1. F48 K8 Li8 Pb7 Ta1 (space group No. 5): PBE0 formation energy from the elements -2.61 eV/atom
2. cadmium tin antimonide CdSnSb2 (space group No. 122): r2SCAN+rVV10 formation energy from the elements -0.05 eV/atom
3. lanthanum silver tin sulfide La3AgSnS7 (space group No. 173): HSE06 formation energy from the elements -1.69 eV/atom
4. Cu3Se2 (space group P-421m): r²SCAN formation energy from the elements -0.20 eV/atom [observed: formation enthalpy = -96.8 kJ/mol (298 K)]
5. gallium tin iridium oxide Ga15Sn8IrO32 (space group No. 1): r²SCAN formation energy from the elements -1.71 eV/atom
6. C1 Mn3 Si1 (space group No. 63): r²SCAN formation energy from the elements -0.23 eV/atom
7. Y-Pd compound Y3Pd2 (space group No. 148): r2SCAN+rVV10 formation energy from the elements -0.72 eV/atom
8. Ag8 Fe1 Ge3 Hg4 O16 (space group No. 5): r²SCAN formation energy from the elements -0.73 eV/atom